Calculated properties

K3LiPu2S6 (C2/m, no. 12)
functional: r²SCAN+rVV10 shifted to the HSE06 gap
refractive index at 589 nm nearly normal to the ab plane: 2.28
refractive index n along [010] at λ = 589 nm: 2.84
index of refraction at 3° to the a-axis for a wavelength of 589 nm: 3.14

Nd2(C2O4)3·6H2O (P-1)
functional: r²SCAN+rVV10 shifted to the HSE06 gap
index of refraction at 47° to the a-axis for a wavelength of 589 nm: 1.59
refractive index n at 43° from [010] (λ = 589 nm): 1.64
refractive index at 30° from [001] at a wavelength of 589 nm: 1.64

Mg2BiH (Pnma, no. 62)
functional: r²SCAN shifted to the HSE06 gap
refractive index along the a axis at 589 nm: 5.38
refractive index n along [010] at λ = 589 nm: 4.81
index of refraction along c at a wavelength of 589 nm: 4.67

MgCuP (P63mc, no. 186)
functional: r²SCAN shifted to the HSE06 gap
ordinary index no at 589 nm (E ⊥ c): 4.03
index of refraction along c at a wavelength of 589 nm: 4.44

C12H19Cl3N2O (P1, no. 1)
functional: r²SCAN+rVV10 shifted to the HSE06 gap
refractive index at 27° from [001] at a wavelength of 589 nm: 1.59
index of refraction at 35° to the a-axis for a wavelength of 589 nm: 1.81
refractive index n at 34° from [010] (λ = 589 nm): 1.82

Li2MnSiS4 (I-4)
functional: r²SCAN shifted to the HSE06 gap
ordinary index no at 589 nm (E ⊥ c): 2.12
index of refraction along c at a wavelength of 589 nm: 2.15

strontium diselenite (P-1, no. 2)
functional: r²SCAN shifted to the HSE06 gap
refractive index at 41° from [001] at a wavelength of 589 nm: 1.83
refractive index n at 50° from [010] (λ = 589 nm): 1.85
index of refraction at 27° to the a-axis for a wavelength of 589 nm: 1.92

Tl2PbCu(NO2)6 (Fmmm, no. 69)
functional: r²SCAN shifted to the HSE06 gap
refractive index along the a axis at 589 nm: 2.09
refractive index n along [010] at λ = 589 nm: 2.11
index of refraction along c at a wavelength of 589 nm: 1.92